DFT results

HSE06 predicts that Ga4AlAsBi4 in R3m, #160 (remark: doubtful: it includes the strain energy of another functional's geometry) has a formation energy of -0.1 eV/atom.

PET-OMat-S (machine-learned potential) gives W6Ge2P in P-62m, #189 a formation energy of 0.1 eV/atom.

rSCAN predicts that Be4CdZn3Se8 in P3m1 (remark: doubtful: it includes the strain energy of another functional's geometry) has a formation energy of -0.8 eV/atom.

PET-OMAD-S (machine-learned potential) predicts that V3WSi2 in Fmm2, #42 has a formation energy of -0.4 eV/atom.

r2SCAN+D3(BJ)-ATM predicts that Na3InP2O8 in C2/m, #12 (remark: doubtful: it includes the strain energy of another functional's geometry) has a formation energy of -2.4 eV/atom.

HSE06 predicts that In2Al2AsN3 in P3m1 (remark: doubtful: it includes the strain energy of another functional's geometry) has a formation energy of -0.5 eV/atom.

PET-OMat-S (machine-learned potential) gives Mg3ZnS2SeTe in Pm a formation energy of -1.1 eV/atom.

HSE06 predicts that Cs2MnCl4Br2 in I4/mmm, #139 has a formation energy of -1.5 eV/atom.

r2SCAN gives SrErIr4 in F-43m, #216 a formation energy of -0.6 eV/atom.

N12 predicts that Y4CS3 in I4/mmm has a formation energy of -1.5 eV/atom.

rVV10 predicts that Ge2Sc2Se5 in R3m has a formation energy of -1.0 eV/atom.

SevenNet-l3i5 (machine-learned potential) gives BeAg2TiSe4 in I-42m, #121 a formation energy of -0.6 eV/atom.

optB86b-vdW gives B2Al4P5As in P3m1, #156 a formation energy of -0.3 eV/atom.

TPSS gives Ga4AlP2BiSb2 in Cm, #8 (remark: doubtful: it includes the strain energy of another functional's geometry) a formation energy of -0.2 eV/atom.

PBEsol predicts that Cd2SiTe4 in I-42m, #121 has a formation energy of -0.2 eV/atom.

PBEsol gives RbIr2As2 in I4/mmm, #139 a formation energy of -0.4 eV/atom.